DFT results

La2AuCu4Si3 (#21), Sb_Si center (4-fold site), substitution level 1/9 | DFT (PBEsol) | cell parameter a 5.900 Å | lattice parameter b 5.929 Å | cell length c 9.988 Å | mean dopant–neighbour distance over the 4 closest atoms 2.676 Å | volume change per atom 1.709 %
Ru4Ir (#166) | DFT (r2SCAN) | average volume per atom 13.7 Å3/atom
V2MoO6 (100) (#136), d_slab = 9.3 Å | DFT (r2SCAN) | surface energy 0.50 J m-2
Zn2OSe (110) (#122), d_slab = 7.2 Å | hybrid DFT (HSE06) | conduction band minimum below the vacuum level 3.88 eV
ScAgZn2 (#225) | DFT (r2SCAN) | cell parameter a 6.398 Å
SrPdAuSn2 (100) (#129), d_slab = 4.7 Å | DFT (r2SCAN) | work function 3.61 eV
ordered Sc0.2In0.8N (#87) | DFT (PBEsol) | frequency of the lowest Γ-point optical mode (negative values denote imaginary frequencies) 138.1 1/cm
PbGe3O8 (#3) | TM (remark: doubtful: the cell isn't fully relaxed) | effective mass of electrons 0.15 m0
BaNiO3 (11-20) (#186), d_slab = 11.2 Å | PET-OMat-S (machine-learned potential) | surface energy 0.86 J m-2
RhCu7 (#225), neutral Rh_Cu center (next to 10 Cu and 2 Rh), 32-atom simulation cell | DFT (PBEsol) | density of states within about 0.4 eV of the Fermi energy 0.509 states/eV per atom
corundum-type V2O3 (R-3c), W substituting for V, 1 in 16 | hybrid DFT (HSE06) | total spin magnetic moment of the cell 27 Bohr magnetons | maximum atom-resolved spin moment 1.664 Bohr magnetons
BaPtTeO6 (11-20) (#149), d_slab = 10.5 Å | r²SCAN+rVV10 (remark: doubtful: the cells may differ in a second way, such as a distortion that only some of them made, so their differences needn't come from the stated change) | calculated min. direct gap 1.107 eV
Sc12ZnIn3 (#123), Mg_In center (site 2 of 2), substitution level 1/6 | DFT (PBEsol) | substitution energy E_sub 1.45 eV
Nb5S2 (I4/mmm), (110) surface, 7.1 Å film | r²SCAN+rVV10 | density of states within about 0.2 eV of the Fermi energy 0.974 states/eV per atom
Cd2Hg3Te5 (Cm), neutral Cd-on-Hg antisite (site 2 of 2), 30-atom cell, from the pure elements | TM (remark: doubtful: it includes the strain energy of another functional's geometry) | ΔEf -0.54 eV
Ca3Ni7B2 (#12) | N12 | density of states within about 0.4 eV of the Fermi energy 0.397 states/eV per atom
Mg3La3Pt2Pd (#189) | PET-MAD-S 1.6 (machine-learned potential) | E_form -0.88 eV atom⁻¹
CaYRh4Ge4 (Cmmm), Co substituting for Rh, 1 in 12 | DFT-LDA (remark: doubtful: it includes the strain energy of another functional's geometry) | substitution energy E_sub 0.69 eV
Hf3Co2Si3 (Cmcm) | DFT (r2SCAN) | average volume per atom 14.9 Å3/atom
L12 NbRh3, Sn_Nb center, 11.1% Sn substitution | SOGGA11 | density of states within about 0.4 eV of the Fermi energy 0.685 states/eV per atom
WO2F2, freestanding sheet | HISS | valence band maximum below the vacuum level 11.33 eV
Mn3Co (110) (#123), d_slab = 5.9 Å | DFT (PBEsol) (remark: doubtful) | surface energy 2.64 J m-2
PtAgCu5Al (11-20) (#160), d_slab = 8.3 Å | DFT (PBEsol) | work function 4.89 eV
U2Co3Si (10-10) (#194), d_slab = 13.1 Å | rVV10 (remark: doubtful: it includes the strain energy of another functional's geometry) | surface energy 2.34 J m-2
ordered Sr0.375Ca0.625 (#65), Hf_Ca center (site 2 of 3), substitution level 1/20 | DFT (r2SCAN) | substitution energy E_sub 2.65 eV
BaMnPtO6 (P312) | DFT (r2SCAN) | cell parameter a 5.120 Å | cell length c 5.712 Å
ordered In2.5Ga0.5S4 (#82), neutral V_S center (next to 4 In), 28-atom simulation cell | DFT (PBEsol) | density of states within about 0.4 eV of the Fermi energy 0.190 states/eV per atom
AuAg (001) (#51), d_slab = 10.0 Å | AM05 | density of states within about 0.2 eV of the Fermi energy 0.271 states/eV per atom
Ti4MoC4N (#166), neutral H_i center, 40-atom host supercell, chemical potentials taken from the elemental phases | hybrid DFT (HSE06) (remark: doubtful: it includes the strain energy of another functional's geometry) | ΔEf 1.13 eV
Sr2Zr2Sb2OF2 (100) (#139), d_slab = 6.5 Å | BLYP | density of states within about 0.2 eV of the Fermi energy 0.491 states/eV per atom
UPtAl (#189), neutral U_Pt center (next to 3 Al and 6 U), 27-atom simulation cell | DFT (PBEsol) | avg. 1NN radial relaxation around the defect (+ outward, − inward) -0.107 Å | maximum displacement of a host atom from its unrelaxed position 0.320 Å
ZrSn2SSe5 (#8) | rVV10 | density of states within about 0.4 eV of the Fermi energy 0.258 states/eV per atom | shear modulus (VRH average) 15.20 GPa | aggregate Young's modulus Y (VRH) 39.44 GPa | Poisson's ratio (Voigt–Reuss–Hill average) 0.298